Simulation summary

BiSbSTe2 in R3m, neutral native Te interstitial (Te_i), 35 atoms/cell / PBE+D3(BJ) / largest shift of a host atom 3.047 Å
Ga3BAs4 in P-43m, neutral native B interstitial (B_i), 32 atoms/cell / DFT (PBE) / largest shift of a host atom 0.772 Å
KO3Br in R3m, neutral native Br interstitial (Br_i), 45 atoms/cell / DFT (PBE) / largest shift of a host atom 1.312 Å
TiTaC2 in R-3m, neutral interstitial N atom (N_i), 28 atoms/cell / DFT (PBEsol) / largest shift of a host atom 0.193 Å
thortveitite (scandium disilicate) in C2/m, neutral missing O atom (VO) (site 3 of 3), 33 atoms/cell / DFT (PBEsol) / largest shift of a host atom 0.215 Å
A15 Nb3Pt, neutral interstitial H atom (H_i), 32 atoms/cell / DFT (PBEsol) / largest shift of a host atom 0.182 Å
HfZrGe2O8 in C2, neutral O vacancy (site 2 of 2), 24-atom cell / DFT (r2SCAN) / largest shift of a host atom 0.310 Å
scandium aluminate (ScAlO3) in R32, neutral missing O atom (VO) (next to 2 Al), 40 atoms/cell / DFT (r2SCAN) / largest shift of a host atom 0.035 Å
normal spinel Mg2SnO4 in Fd-3m, neutral H interstitial, 28-atom cell / DFT (PBEsol) / largest shift of a host atom 0.269 Å
CoNi2S4 in I41/amd, neutral native Co interstitial (Co_i), 28 atoms/cell / DFT (PBEsol) / largest shift of a host atom 0.278 Å
Sn3PtSe8 in P-3m1, neutral native Sn interstitial (Sn_i), 36 atoms/cell / r²SCAN+rVV10 / largest shift of a host atom 0.374 Å
Hf2GeSiO8 in C2, neutral missing O atom (VO) (next to 1 Ge), 24 atoms/cell / DFT (r2SCAN) / largest shift of a host atom 0.336 Å